Calculated properties

At the BLYP+D3 level, rhombohedral ordered Cs₀.₅K₀.₅Br [R3̄m, rhombohedral] shows an electron effective mass of 0.38 m_0.
At the r2SCAN level, orthorhombic Cs₂Na₂TiTe₄ [C222, orthorhombic] (remark: doubtful) shows an electron effective mass of 4.91 m_0.
According to HISS, rhombohedral ordered NaSn₀.₅Ge₀.₅Cl₃ [R3, rhombohedral] has an electron effective mass of 1.11 m_0.
At the r2SCAN level, tetragonal ordered Na₁.₅Li₀.₅O [P4̄m2, tetragonal] shows an electron effective mass of 0.42 m_0.
At the r2SCAN level, rhombohedral NaB₂NbO₆ [R3̄, rhombohedral] (remark: doubtful) shows an electron effective mass of 1.46 m_0.
At the LMBJ level, orthorhombic SrAlGaS₄ [I222, orthorhombic] shows an electron effective mass of 0.53 m_0.
At the r2SCAN level, tetragonal CuScTe₂ [I4̄2d, tetragonal] shows an electron effective mass of 1.46 m_0.
At the TASK level, AgYSSe [R3m] shows an electron effective mass of 0.89 m_0.
According to r2SCAN, trigonal CsScS₂O₈ [P3̄m1, trigonal] (remark: doubtful) has an electron effective mass of 1.34 m_0.
According to LDA, orthorhombic GaAlTe₃ [Cmc2₁, orthorhombic] (remark: doubtful) has an electron effective mass of 0.22 m_0.
At the PBEsol level, ZnAgGaSe2S [P1] shows an electron effective mass of 0.08 m_0.
According to AK13, trigonal TiSi₄C₅ [P3m1, trigonal] has an electron effective mass of 0.53 m_0.
At the HSE06 level, tetragonal RbAgPo [P4/nmm, tetragonal] shows an electron effective mass of 0.10 m_0.
According to HISS, TlScTe2 [R3m] has an electron effective mass of 0.43 m_0.
At the r2SCAN level, tetragonal CaHg₂Zn₂Se₅ [I4̄m2, tetragonal] shows an electron effective mass of 0.11 m_0.
According to r2SCAN, monoclinic Al₃Sb₂As [Cm, monoclinic] has an electron effective mass of 0.14 m_0.
According to PBEsol, tetragonal HfThBr₈ [I4̄m2, tetragonal] has an electron effective mass of 1.34 m_0.
At the r2SCAN level, tetragonal Rb₃AuBr₂ [I4/mmm, tetragonal] shows an electron effective mass of 0.53 m_0.
According to BLYP, trigonal Sr₂CoZnO₂Se₂ [P3m1, trigonal] (remark: not the ground state; doubtful: the gap is so narrow that the bands may be inverted) has an electron effective mass of 2.23 m_0.
According to TM, hexagonal Lu₂TeSeH₂ [P6̄m2, hexagonal] (1 + 1 superlattice) has an electron effective mass of 0.23 m_0.
At the WC level, scheelite LuNbO4 [I41/a] (remark: doubtful) shows an electron effective mass of 2.12 m_0.
At the PBEsol level, cubic Ca₆PtO₈ [Fm3̄m, cubic] shows an electron effective mass of 0.78 m_0.
According to vdW-DF-cx, tetragonal NaLiCdSnTe₄ [I4̄, tetragonal] (remark: doubtful) has an electron effective mass of 0.24 m_0.
At the r2SCAN level, orthorhombic aluminum niobate [Cmmm, orthorhombic] shows an electron effective mass of 0.92 m_0.
According to r2SCAN, orthorhombic ordered Mg₀.₇₅Hg₀.₂₅O [Cmmm, orthorhombic] has an electron effective mass of 0.26 m_0.
According to TASK, KNaSrSn [F-43m] has an electron effective mass of 0.34 m_0.
At the rVV10 level, monoclinic GaBr₂I [C2/m, monoclinic] shows an electron effective mass of 0.42 m_0.
According to AM05, orthorhombic Cu₂CdHfSe₂Te₂ [Fmm2, orthorhombic] (remark: doubtful) has an electron effective mass of 0.60 m_0.
At the r2SCAN level, tetragonal BSi₂P [I4̄2d, tetragonal] (remark: doubtful) shows an electron effective mass of 0.30 m_0.
According to PBEsol, monoclinic Cs₂Rb₂AuI₂Cl [P2/m, monoclinic] (remark: doubtful) has an electron effective mass of 0.64 m_0.
According to PBEsol, monoclinic Na₂AcYTe₄ [P2/m, monoclinic] (remark: doubtful) has an electron effective mass of 0.44 m_0.
According to rVV10, monoclinic BiSc₃Se₆ [Pm, monoclinic] has an electron effective mass of 0.93 m_0.